compound  symmetry  case  method  result
hexagonal ScCrCAs  #186  (10-12) surface plane  DFT-r2SCAN  surface formation energy 1.55 J/m^2
monoclinic SrSc2SiO6  #14  -  DFT-r2SCAN  average volume per atom 12.9 Å^3/atom
monoclinic Sr2Gd2O5  #12  -  DFT-r2SCAN  density ρ 6.06 g cm⁻³; ΔE vs. competing phases 52 meV per atom; atomisation energy per atom 6.21 eV per atom
hexagonal MgVMo3N6  #182  -  DFT-PBEsol  bulk modulus B 265 GPa
cubic FeAl2  #227  -  DFT-r2SCAN  total magnetic moment per atom 0.00 μB per atom
Cu2CoSbO5  P-1  -  r²SCAN+U+rVV10  formation energy from the elements -1.15 eV per atom
orthorhombic MgB2O4  #43  -  DFT-r2SCAN  average volume per atom 7.4 Å^3/atom
monoclinic NiGe3  #12  -  DFT-r2SCAN  density ρ 6.47 g cm⁻³; ΔE vs. competing phases 73 meV per atom; atomisation energy per atom 4.13 eV per atom; total density of states (TDOS) at EF 0.27 per eV per atom